At the PBE level, Cd2SeS [P-4m2] (+1.5% biaxial strain in the (001) plane) shows an E_strained − E_unstrained of 1.571 meV per atom and an average in-plane stress (σxx + σyy)/2 (tensile > 0) of 0.651 GPa.